First-principles data

reaction Ru(CH3NC(CH3)NCH2)(Me-amd)* → Ru(Me-amd)* + CH3NC(CH3)NCH2* on Ru/Si-terminated CsCl-type RuSi(110), Me-amd: N,N'-dimethylacetamidinate by optB88-vdW//rev-vdW-DF2 (remark: this method puts whole depositions too far uphill) -> ΔrE for separately adsorbed species 0.32 eV
fcc Cu(111) with one adsorbed O atom per cell, 89 Å² surface cell by r²SCAN -> mean Cu-O bond length between added atoms and substrate 1.87 Å
amorphous Al2O3 with 7.2 × 10¹⁴ F atoms/cm², reaction F* + aniline → NHPh* + HF, 1.11 nm² cell, gas at 10 Pa by transition-state theory on HSE06-D3(BJ)//r²SCAN+rVV10 (remark: r2SCAN+rVV10 missed its lab check on sticking probabilities; includes a rearrangement of the surface; one patch of a glass that a learned potential made; the slab has a lower form) -> Arrhenius activation energy of the reaction from the adsorbed state at 250 °C 2.15 eV, decadic logarithm of the rate coefficient in s⁻¹ for reaction out of the adsorbed state at 250 °C -7.8
Ni6Si2B in P-62m, r2SCAN structure by HSE06 + Boltzmann transport with a constant mean free path (remark: the same calculation in r2SCAN missed its lab check; so anisotropic that a polycrystal's value can lie far from the mean) -> weak-field ordinary Hall coefficient at 295 K with the magnetic field along the a axis 2.29 ×10⁻¹⁰ m³/C, ordinary Hall coefficient R0 in the low-field limit (T = 295 K, H ∥ c, negative for electrons) -1.78 ×10⁻¹⁰ m³/C, orientation-averaged normal Hall coefficient at 295 K (low field, negative for n-type conduction) 0.934 ×10⁻¹⁰ m³/C
GaHBr⁻(g) → GaH⁻(g) + Br(g) by ωB97M-V//ωB97X-D3(BJ) (remark: not checked against measurements) -> ΔE of dissociation at 0 K 4.27 eV
gas-phase dissociation Si(CH2tBu)F3⁺ (in loosely held pieces) → Si(CH2tBu)F2 + F⁺ by ωB97M-V//ωB97X-D3(BJ) (remark: not checked against measurements) -> ΔE of dissociation at 0 K 14.69 eV
gas-phase dissociative ionization e⁻ + WOF4(OMe2) → WOF4⁺ + Me2O + 2 e⁻ by B2GP-PLYP-D3(BJ)//ωB97X-D3(BJ) (remark: not checked against measurements) -> thermochemical onset at 0 K 14.07 eV
gas-phase reaction SiH3(iBu) → SiH4 + Me2C=CH2 by PBE0-D3(BJ) (remark: not checked against measurements) -> reaction enthalpy at 298 K 111.5 kJ/mol, ΔrS(298 K, 1 bar) 136 J/(mol K)
Al,Gd-codoped polar orthorhombic (Pca2_1) ZrO2 with Al on 6.25% and Gd on 6.25% of the cation sites and compensating vacancies on 3.12% of the O sites, stress-free, one quasi-random Zr28Al2Gd2O62 cell, single domain, axis 1 the long one and 3 along the polarization as counted from fluorite by PBEsol (remark: not checked against measurements; a more distorted form of the stress-free polar phase is lower) -> second-order elastic constant C44 68 GPa, second-order elastic constant C55 51 GPa, second-order elastic constant C66 93 GPa
monoclinic HfO2, nitrogen–fluorine defect pair (N_{O}–F_{i}), charge -1, spin 1/2, on the O site with 3 Hf at a mean 2.08 Å, about C1 symmetry, nucleus: O with 4 Hf at 2.12 to 2.29 Å, 2.65 Å from the atom with the most spin by r²SCAN on HSE06 geometries (remark: this charge is never the stable one; in a test radical the isotropic part was over 25% off the all-electron value) -> ¹⁷O isotropic hyperfine coupling constant -14.1 MHz, ¹⁷O anisotropic HFCC A_aniso (A∥ = A_iso + 2A_aniso) -4.06 MHz
gas-phase ion-pair formation e⁻ + n-C6H14 → nPr⁺ (rearranged) + nPr⁻ + e⁻, parent molecule: hexane by r²SCAN-D4//ωB97X-D3(BJ) (remark: not checked against measurements) -> thermochemical onset at 0 K 10.78 eV
TiN (100), bare, dichlorobis(cyclopentadienyl)hafnium adsorbed, 1.16 nm² cell by optB88-vdW//r²SCAN+rVV10 (remark: not checked against measurements) -> adsorption energy for molecular (undissociated) adsorption, negative if favorable -1.24 eV
CH3/Si(111) at 1 ML coverage (one CH3 on every topmost Si), etch step (*Si)3Si(CH3) + HCl(g) → (*Si)2SiCl(CH3) + *SiH (HCl breaking the Si-Si back bond), 1.15 nm² cell by r²SCAN+rVV10 -> Si-Cl distance at the transition state (a bond that the reaction forms) 3.43 Å, Si-H distance at the transition state (a bond that the reaction forms) 1.67 Å, scissile Cl–H bond length in the transition structure 2.14 Å, TS bond distance of the Si–Si bond cleaved in the reaction 2.81 Å, lower bound on the imaginary frequency of the transition state 261 cm-1
Ti + Kr system (two neutral atoms in free space), lowest electronic state found, relative to the separate atoms by scalar-relativistic r²SCAN (remark: not checked against measurements) -> pair interaction energy at an interatomic distance of 0.6 Å 781.9 eV, pair interaction energy at an interatomic distance of 0.7 Å 485.5 eV, pair interaction energy at an interatomic distance of 0.8 Å 310.1 eV
bare Ru(0001), ordered monolayer of the thiol C2H6S (R-SH → RS* + ½ H2, R = ethyl), 3.97 molecules per nm², 1 per cell by r²SCAN+rVV10 on rev-vdW-DF2 geometries (remark: not checked against measurements) -> energy of reaction per attached molecule starting from the unfunctionalised substrate and the gas (negative if downhill) -2.47 eV, work function Φ of the uncoated substrate 5.17 eV
gaseous InBr2I, name: dibromoiodoindium by ωB97M-V without VV10//ωB97X-D3(BJ) (remark: not checked against measurements) -> isotropic static electronic polarizability 17.3 Å³
wurtzite Al0.67Sc0.33N alloyed with Y at 4.17% of the cation sites, stress-free, one quasi-random Al30Sc16Y2N48 cell by r²SCAN+rVV10 -> average Z*_Born(Al) for directions perpendicular to c 2.65 e, average cc component of the Born effective charge tensor of Al 2.75 e, average Z*_Born(Sc) for directions perpendicular to c 3.01 e, average cc component of the Born effective charge tensor of Sc 3.27 e, average Z*_Born(Y) for directions perpendicular to c 3.23 e, average cc component of the Born effective charge tensor of Y 3.38 e
AlSb in F-43m, coherent twin boundary with (111) as the twin plane, a rotation twin, under 2% tensile biaxial strain in the plane by LDA on r²SCAN geometries -> electron potential-energy step across the fault, towards the cation face 0.008 eV
otherwise H-saturated Si(110), reaction SiH2Cl2(g) → SiH2Cl* + Cl* (dissociative adsorption; SiH2Cl goes to the Ge atom and Cl to the Si atom) at two bonded surface atoms (bare Si and bare Ge), 1.25 nm² cell by rev-vdW-DF2//r²SCAN+rVV10 (remark: not checked against measurements) -> E_ads of the unreacted molecule (negative = bound) -0.35 eV, reaction energy with the separated reactants as the zero of energy, to the product -1.80 eV
O vacancy near the interface of Al2O3 on cation-terminated In0.5Ga0.5As(001), 0.8 Å into the amorphous Al2O3 from interface 2, the lower cation-terminated (001) face of In0.5Ga0.5As against Al2O3, at a site bonded to 1 Al + 1 Ga + 1 In by HSE06 (remark: one site in one model) -> net spin polarization N↑ − N↓ in charge state -1 1 μ_B, min. Al-In distance across vacancy (charge state -1) 2.86 Å, Hirshfeld spin moment of the In atom carrying the most spin, charge state -1 0.26 μ_B
fragmentation of surface-bound Ru(CH2C(CH)CH2) into adsorbed atomic ruthenium and adsorbed CH2C(CH)CH2 on the aluminum-terminated RuAl(100) facet by RPBE//rev-vdW-DF2 (remark: this method puts whole depositions too far uphill) -> ΔrE for separately adsorbed species -0.03 eV
amorphous InGaZnO4 with 6.9 OH per nm², surface O atom (bonded to Ga and In, and to Al of the adsorbate; 0.4 Å below the adsorbate-free surface's top heavy atom) beside the adsorbed product of the step O-AlMe(OiPr)* + H2O → O-Al(OH)(OiPr)* + CH4 (earlier: AlMe2(OiPr) monomer binds at O-H and loses Me as CH4), coverage 0.86 per nm² by r²SCAN ΔSCF on r²SCAN+rVV10 geometries (remark: its lab check passed, but had no case like this; one small patch, and a learned potential made the glass; the surface is metastable, as it has a lower form; the product may have lower forms) -> O 1s XPS peak position on a binding-energy scale zeroed at the adsorbate-free surface's vacuum level and calibrated with one measured line 535.14 eV, O 1s core-level shift with respect to the substrate line 0.59 eV, initial-state O 1s chemical shift referenced to the substrate signal -0.04 eV, final-state (screening) contribution to the O 1s binding energy shift from the substrate line 0.63 eV
asymmetric 61.9° grain boundary (1 -5 5)/(-7 -1 1) (Σ17) in fcc Rh by PBEsol + Landauer transport (remark: the same calculation in r2SCAN missed its lab check) -> resistance-area product 0.345 fΩ m², 1 − T̄ for electrons incident from the (1 -5 5) grain (T̄ = mean transmission probability) 43.7 %, 1 − T̄ for electrons incident from the (-7 -1 1) grain (T̄ = mean transmission probability) 45.2 %, Landauer conductance per unit area 1.288 ×10¹⁵ S/m²
Si(NH2)(OH)2-OSiH3 + OH⁻ reaction in water (Si–O cleavage, silicon oxynitride cluster model), 3 further explicit waters, etchant at 1 mol/L, associative path by DLPNO-CCSD(T)/CBS//B3LYP-D4 plus ωB97M-V/SMD solvation (remark: this method missed its lab check) -> Gibbs energy of activation at 25 °C taken as the largest increase from the reactants or any preceding minimum 47.1 kJ/mol, log₁₀(k_TST/s⁻¹) per bond (25 °C, [etchant] = 1 M) 4.5